DFT results

r2SCAN molecular dynamics predicts that one impact of a neutral 25 eV Ar atom on bare Cu(100) (incident along the normal, on a line that passes 0.95 Å from Cu at the top and 1.75 Å from Cu at the top, slab at 0 K, depths below the host's highest atom, negative above it) (remark: one trajectory, not a mean) has a slab KE at t = 195.4 fs of 5.70 eV.
r2SCAN molecular dynamics predicts that one impact of a neutral 5 eV Cl atom on rearranged form of amorphous SiO2 with F (incident along the normal, on a line that passes 0.56 Å from F 1.4 Å below the top and 0.92 Å from Si 2.3 Å below the top, slab at 0 K, depths below the host's highest atom, negative above it) (remark: the total energy wasn't well conserved; one trajectory, not a mean; a learned potential made the glass) has a slab KE at t = 394.2 fs of 1.33 eV.